First-principles data

Calculations on a Ga atom (neighbours O at 1.83, 1.83, 1.87 and 1.89 Å; nearest metal Ga at 2.93 Å; 4.3 Å from the defect) at an O vacancy with one H 2.9 Å away (charge 0; as H on metal; the missing O was bonded to 1 Ga and 3 Zn; the metals nearest to the vacant site are Zn at 1.7 Å, Zn at 1.9 Å, Ga at 3.4 Å, Zn at 3.4 Å and Ga at 3.6 Å) in amorphous Ga-Zn mixed oxide with a molar Ga-to-Zn ratio of 1:2 with r2SCAN meta-GGA (remark: not checked against measurements; a learned potential made the glass; this method's Ga and In couplings were 30 to 70% too small in two measured radicals; the isotropic part lacks core polarization; this form is never the stable one in HSE06) yield a ⁶⁹Ga Fermi-contact hyperfine constant of 26.7 MHz, a smallest-magnitude principal component of the ⁶⁹Ga HFC tensor of 26.0 MHz, a principal ⁶⁹Ga hyperfine coupling constant of intermediate magnitude of 26.4 MHz and a principal value of A(⁶⁹Ga) with the largest magnitude of 27.7 MHz. Calculations on a Ga atom (neighbours O at 1.82, 1.84, 1.86 and 1.86 Å; nearest metal Ga at 2.97 Å; 4.01 Å from the defect) at an O vacancy holding one H (charge 0; as H on metal; the missing O was bonded to 3 Ga; nearest metals Ga at 1.9 Å, Ga at 2.1 Å, Ga at 2.1 Å, Ga at 3.1 Å and Ga at 3.6 Å) in amorphous Ga2O3 with HSE06 on r2SCAN geometries (remark: not checked against measurements; a learned potential made the glass; this method's Ga and In couplings were 30 to 70% too small in two measured radicals; the isotropic part lacks core polarization; this form is never the stable one in HSE06) yield a ⁶⁹Ga Fermi-contact hyperfine constant of 155 MHz, a smallest-magnitude principal component of the ⁶⁹Ga HFC tensor of 150 MHz, a principal ⁶⁹Ga hyperfine coupling constant of intermediate magnitude of 151 MHz and a principal value of A(⁶⁹Ga) with the largest magnitude of 165 MHz. With r2SCAN meta-GGA, we obtain for a Ga atom (neighbours O at 1.83, 1.85, 1.87 and 1.97 Å; nearest metal In at 3.00 Å; 5.9 Å from the defect) at an O vacancy holding one H (charge 0; as H on metal; the missing O was bonded to 4 Zn; nearest metals Zn at 1.8 Å, Zn at 2.2 Å, Zn at 2.8 Å, Zn at 2.9 Å and In at 3.4 Å) in amorphous mixed oxide of indium, gallium and zinc in the atomic proportions 1:3:6 (remark: not checked against measurements; a learned potential made the glass; it may ionize in a larger cell; this method's Ga and In couplings were 30 to 70% too small in two measured radicals; the isotropic part lacks core polarization; this form is never the stable one in HSE06) a ⁶⁹Ga Fermi-contact hyperfine constant of 71.2 MHz, a smallest-magnitude principal component of the ⁶⁹Ga HFC tensor of 68.9 MHz, a principal ⁶⁹Ga hyperfine coupling constant of intermediate magnitude of 69.1 MHz and a principal value of A(⁶⁹Ga) with the largest magnitude of 75.7 MHz.